Simulation summary

* Si-I, point defect Sc_i, spin magnetic moments of 2 and 3 μB in charge states +1 and 0, respectively: HISS (remark: the spin is unsure) total mass-weighted distortion ΔQ (+1/0) 0.78 amu^½ Å, largest single-atom relaxation between charge states +1 and 0 0.05 Å
* sublimation Mo2(iPr-amd)2(OAc)2(s) → Mo2(iPr-amd)2(OAc)2(g), molecular solid crystallizing in P-1, primitive cell containing 1 formula unit: rev-vdW-DF2 (remark: this method missed its lab check on differences between like compounds; this functional's sublimation energies depend on the pseudopotentials) static-lattice sublimation energy 171.5 kJ/mol, subl. enthalpy (298 K, ΔE_static − 2RT approximation) 166.6 kJ/mol, E_coh (relative to isolated molecules at the in-crystal geometry) 180.6 kJ/mol, energy change upon gas-phase geometry optimization of a molecule extracted from the crystal -9.1 kJ/mol
* monoclinic (P21/c) ZrO2 with Lu on 6.25% of the cation sites and Ta on 6.25% of the cation sites, stress-free, one quasi-random Zr28Lu2Ta2O64 cell: r2SCAN+rVV10 effective coordination number of O 3.4, average bond length of O 2.138 Å
* cluster of 4 Rh atoms on freestanding single-layer MoS2 with one S vacancy per 16 top-layer S sites, best structure from the search, no reaction with the substrate: r2SCAN+rVV10 (remark: this method missed its lab check; rests on an intact structure that is metastable against reacting with the surface) E_form per atom (vs. bulk metal) 1.66 eV, energy released per atom on forming the adsorbed cluster from free gas-phase atoms (positive if exothermic) 4.13 eV